monoclinic (P21/c) Hf0.5Zr0.5O2 with Gd on 6.25% of the cation sites, Ge on 3.12% of the cation sites and compensating vacancies on 1.56% of the O sites, stress-free, one quasi-random Zr15Hf14Gd2GeO63 cell
functional: r2SCAN+rVV10
remark: not checked against measurements
ΔE relative to the polar Pca2_1 phase: -24.4 meV per formula unit

aqueous conversion of [Cd(HPO4)(H2O)5] (distorted octahedral, singlet, ligand bound by 1 phosphoryl O, protonated at phosphoryl O) to [Cd(HPO4)(H2O)4] (trigonal bipyramidal, singlet, ligand bound by 1 phosphoryl O, protonated at phosphoryl O), balanced by liquid water; ligand, in any protonation state: phosphate
functional: PBE0-D3(BJ)/SMD//B3LYP-D4 with no outer waters
remark: not checked against measurements
change in standard Gibbs free energy at 25 °C: -9.4 kJ mol⁻¹

GaN (wurtzite), B content 16.7% of cation sites, (0001) film, 0% biaxial strain, one Ga<sub>40</sub>B<sub>8</sub>N<sub>48</sub> SQS
functional: GGA-PBEsol
remark: not checked against measurements
lattice constant a: 3.074 Å
lattice parameter c: 5.044 Å

the aqueous cleavage of the Ge-Si bond of GeH(OH)2-SiH3 (a cluster model of SiGe) by OH⁻, 3 further explicit waters, etchant at 1 mol/L, associative path
functional: ωB97M-V/C-PCM//B3LYP-D4
remark: this method missed its lab check; ωB97M-V's barriers for Ge and SiGe are far above those from measured etch rates
ΔG‡(25 °C, largest rise from reactants or any earlier minimum): 70.8 kJ mol⁻¹
log10 of the Eyring rate constant per bond (s⁻¹) at 25 °C and 1 M etchant: 0.4

reduced-density amorphous InGaZnO<sub>4</sub> (ρ = 4.75 g cm⁻³), O atom (bonded to 2 In and 2 Zn; 2.88 Å from the defect) at an O vacancy holding one H (charge -1; as H on metal; the missing O was bonded to 1 In and 3 Zn; nearest metals Zn at 1.7 Å, In at 2.0 Å, Zn at 2.3 Å, Zn at 3.1 Å and Zn at 3.2 Å)
functional: LAK on r2SCAN geometries
remark: such values missed their lab check; a learned potential made the glass; it may ionize in a larger cell; metals trap two of the electrons, and in HSE06 such forms are almost never as stable as charge +1
¹⁷O C_Q: 2.88 MHz

gaseous MoCp2Br2, name: dibromobis(cyclopentadienyl)molybdenum
functional: ωB97M-V//ωB97X-D3(BJ)
Mo 4d character of the orbital vacated on vertical ionization: 68 %
Br 4p character of the orbital vacated on vertical ionization: 17 %
C 2p character of the orbital vacated on vertical ionization: 12 %
RMS radius of the orbital vacated by vertical ionization: 1.8 Å

gaseous SiBr3, name: tribromosilyl radical
functional: ωB97M-V//ωB97X-D3(BJ)
IE_ad: 7.54 eV

GaAl<sub>7</sub>N<sub>8</sub> [Cm], chromium-on-gallium substitution, ordered alloy
functional: r²SCAN
μ_Cr in the PAW sphere at defect charge state q = +2: 1.04 Bohr magnetons
μ_Cr in the PAW sphere at defect charge state q = +1: 1.84 Bohr magnetons
μ_Cr in the PAW sphere at defect charge state q = 0: 2.51 Bohr magnetons
μ_Cr in the PAW sphere at defect charge state q = -1: 3.10 Bohr magnetons
μ_Cr in the PAW sphere at defect charge state q = -2: 3.49 Bohr magnetons

a parallel bilayer of PtS2 on H-MoTe2 in AbA CaB stacking, sites lettered from the bottom, anions in capitals, strained to a common lattice
functional: optB86b-vdW
remark: not checked against measurements
valence band edge E<sub>v</sub> relative to the vacuum above the top surface: -5.322 eV
CBM energy referenced to the top-surface vacuum level: -4.760 eV

amorphous WO3 with 4.1 OH per nm² (a model of tungsten's native oxide), tricarbonyl(trimethylenemethane)ruthenium adsorbed, 1.46 nm² cell
functional: transition-state theory on rev-vdW-DF2//r2SCAN+rVV10
remark: not checked against measurements; one patch of a glass that a learned potential made
molecular desorption activation energy from the local Arrhenius slope at 250 °C: 0.47 eV
decadic logarithm of the molecular desorption rate constant in s⁻¹ at 150 °C: 11.5
decadic logarithm of the molecular desorption rate constant in s⁻¹ at 250 °C: 12.6

isolated neutral Na–Mn diatomic system, screened-to-unscreened ratio of the internuclear potential, for the lowest state found
functional: scalar-relativistic r2SCAN
remark: not checked against measurements
screening function at an interatomic distance of 1 Å: 0.0140
screening function at an interatomic distance of 1.1 Å: 0.0100
screening function at an interatomic distance of 1.2 Å: 0.00720
screening function at an interatomic distance of 1.3 Å: 0.00523
screening function at an interatomic distance of 1.4 Å: 0.00387
screening function at an interatomic distance of 1.5 Å: 0.00288

gas-phase reaction MoOCl4 → MoCl4 + O
functional: a collision-limit estimate on CCSD(T)//PBE0-D3(BJ)
remark: not checked against measurements
log10 of the upper limit to the high-pressure-limit rate constant (s⁻¹) at 200 °C: -32.8
log10 of the upper limit to the high-pressure-limit rate constant (s⁻¹) at 300 °C: -24.0
log10 of the upper limit to the high-pressure-limit rate constant (s⁻¹) at 400 °C: -17.9

single Cl-for-O substitution in amorphous-phase Ga<sub>2</sub>O<sub>3</sub>, O site, pre-defect bonds to Ga of 1.86/1.86/1.91 Å, E<sub>F</sub> = E<sub>C</sub>, vs. ½Cl<sub>2</sub> and ½O<sub>2</sub>
functional: r²SCAN
remark: a learned potential made the glass; not checked against measurements; one site in one model; the ion has left its site, so it's more like an interstitial near a neutral vacancy; includes a lasting rearrangement of the glass
formation energy of the defect in the -1 charge state: 3.95 eV

tetragonal (P42/nmc) HfO<sub>2</sub>:Be with Be at a cation-site fraction of 3.12% and compensating V_O at an O-site fraction of 1.56%, zero external stress, random alloy modelled by one Hf<sub>31</sub>BeO<sub>63</sub> SQS
functional: r²SCAN
remark: not checked against measurements; the tetragonal cell is distorted, and is tetragonal only on average
computed bandgap (counting any defect levels): 5.0 eV

gas-phase reaction Hf(CH3O)3Cp + C6H5OH → Hf(OC6H5)(CH3O)3 + CpH, second reactant: a molecular model of a phenolic hydroxyl; surface modeled: an oxidised carbon mask, or a resist
functional: PBE0-D3(BJ)//ωB97X-D3(BJ)
remark: not checked against measurements
ΔH of reaction at 298 K: 4.2 kJ mol⁻¹

cubic aluminium arsenide, carbon-on-arsenic substitution, q = -1, without phonon-carrier scattering
functional: PBEsol (partly with r2SCAN force constants) + T-matrix and Boltzmann transport
remark: the same calculation in r2SCAN missed its lab check on dopants that give free carriers; the defect's scattering is probably a little low
κ<sub>L</sub> at 300 K with 1 × 10¹⁷ defects/cm³: 70.4 W/mK
phonon thermal conductivity at 300 K and a defect density of 1 × 10¹⁸ cm⁻³: 69.5 W/mK
phonon contribution to the thermal conductivity at 300 K with 1 × 10¹⁹ defects per cm³: 62.5 W/mK
lattice thermal conductivity κ<sub>L</sub> (300 K, 1e20 defects/cm³): 38.6 W/mK
κ<sub>L</sub> at 300 K with 1 × 10²¹ defects/cm³: 15.1 W/mK

a-InGaZnO (In:Ga:Zn = 3:1:1), Zn atom (neighbours O at 1.91, 1.94 and 2.04 Å; nearest metal In at 2.79 Å; 1.73 Å from the defect) at an O vacancy (charge +1; the missing O was bonded to 2 In and 2 Zn; nearest metals Zn at 1.7 Å, In at 2.1 Å, Zn at 2.3 Å, In at 2.4 Å and In at 3.8 Å)
functional: LAK on r2SCAN geometries
remark: not checked against measurements; a learned potential made the glass; it may ionize in a larger cell; the isotropic part lacks core polarization; this form is never the stable one in HSE06
A<sub>iso</sub>(⁶⁷Zn): 169 MHz
smallest-magnitude principal value of the ⁶⁷Zn hyperfine tensor: 157 MHz
⁶⁷Zn hyperfine tensor eigenvalue of second-largest magnitude: 161 MHz
largest-magnitude ⁶⁷Zn A-tensor principal component: 189 MHz

gas-phase dissociation Hf(NMe2)(OMe)⁺ → Hf(OMe)⁺ + NMe2
functional: ωB97M-V//ωB97X-D3(BJ)
remark: not checked against measurements
E<sub>diss</sub> at 0 K: 3.90 eV

the second transition state in the aqueous cleavage of the Sn-O bond of Sn(OH)2F-OSn(OH)3 (a cluster model of SnO2) by F⁻, 3 further explicit waters, etchant at 1 mol/L, a path on which the metal first binds the new group; at this point: Sn-O breaks
functional: ωB97M-V/SMD//B3LYP-D4
Sn–O(leaving group) Wiberg bond index: 0.05
intrinsic atomic orbital (IAO) charge on the Sn center: 2.03 e
partial charge on the leaving oxygen from intrinsic atomic orbital analysis: -0.90 e

Ru(0001) with a quarter monolayer of atomic oxygen adsorbed at hcp hollows in a (2×2) arrangement, surface Ru atom (bonded to O and 9 Ru, and to Cl of the adsorbate; 1.1 Å below the adsorbate-free surface's top heavy atom; one of 2 alike) beside intact adsorbed MoOCl4, at a coverage of 0.99/nm²
functional: PBEsol ΔSCF on r2SCAN+rVV10 geometries
remark: its lab check passed, but had no case like this; at best metastable, as a reacted form is lower
Ru 3d5/2 core-electron binding energy (CEBE) from E<sub>F</sub> on a scale anchored to one measured line: 280.15 eV
Ru 3d5/2 CLS relative to the substrate component: 0.16 eV

Rh(CH<sub>2</sub>CHCH) on Rh(211)
functional: RPBE//rev-vdW-DF2
remark: the same calculation in rev-vdW-DF2 missed its lab check
formation energy, ΔE<sub>form</sub>, using solid Rh, CH<sub>4</sub> gas and H<sub>2</sub> gas as references: 3.37 eV

4H-carborundum, sodium-on-silicon substitution, 4H structure, k site of the Si sublattice, defect charge -3, 1e20 defects per cm³, phonon-carrier scattering excluded, isotropic average
functional: HSE06 (partly with r2SCAN force constants) + T-matrix and Boltzmann transport
remark: the same calculation in r2SCAN missed its lab check on dopants that give free carriers; the defect's scattering is probably a little low; from a small supercell, whose images affect the defect strongly
κ<sub>L</sub> reduction at 300 K: 50 %
increase in inverse thermal conductivity at 300 K: 2.1 m K/kW

isolated neutral As–Hg diatomic system, spin treatment: unrestricted, state: lowest found
functional: scalar-relativistic r2SCAN
N<sub>α</sub> − N<sub>β</sub> at R = 0.9 Å: 1
N<sub>α</sub> − N<sub>β</sub> at R = 1 Å: 1
N<sub>α</sub> − N<sub>β</sub> at R = 1.1 Å: 1
N<sub>α</sub> − N<sub>β</sub> at R = 1.2 Å: 1
N<sub>α</sub> − N<sub>β</sub> at R = 1.3 Å: 1
N<sub>α</sub> − N<sub>β</sub> at R = 1.4 Å: 1

V,N-codoped t-Hf<sub>0.5</sub>Zr<sub>0.5</sub>O<sub>2</sub> (P42/nmc) with 6.25% V on the cation sublattice and 3.12% N on the anion sublattice, zero external stress, random alloy modelled by one Hf<sub>15</sub>Zr<sub>15</sub>V<sub>2</sub>O<sub>62</sub>N<sub>2</sub> SQS
functional: HSE
remark: not checked against measurements; the tetragonal cell is distorted, and is tetragonal only on average
computed bandgap (counting any defect levels): 4.3 eV